DFT (PBEsol) predicts that Au2AgSn (Amm2, No. 38) has a longest distance from Au to its first shell of neighbours of 3.079 Å.
DFT (PBE) gives CoAuIn2 (Cmmm, No. 65) a longest distance from Au to its first shell of neighbours of 2.867 Å.
DFT (PBE) predicts that Ni2AuIn3 (Cmmm, No. 65) (-1% uniaxial strain along [010]) has a longest distance from Au to its first shell of neighbours of 2.874 Å and a mean transverse strain of 0.318 %.
DFT (PBEsol) predicts that Pt2AuAg (P2/m) (-0.75% biaxial strain in the (001) plane) has a longest distance from Au to its first shell of neighbours of 2.850 Å and a strain normal to the (001) plane of 0.748 %.
DFT (PBEsol) gives AuCuSn8 (C222, No. 21) (+1% uniaxial strain along [100]) a longest distance from Au to its first shell of neighbours of 2.905 Å and a mean transverse strain of -0.369 %.
DFT (PBE) predicts that AuCuNiSn (Pmn21, No. 31) (-0.5% uniaxial strain along [001]) has a longest distance from Au to its first shell of neighbours of 2.951 Å and a mean transverse strain of 0.193 %.
DFT (PBEsol) predicts that PtPdAuCd (P2/m, No. 10) (-1.5% biaxial strain in the (001) plane) has a longest distance from Au to its first shell of neighbours of 2.853 Å and a strain normal to the (001) plane of 1.423 %.
DFT (PBEsol) gives Au2O3 (Fdd2, No. 43) a longest distance from Au to its first shell of neighbours of 2.063 Å.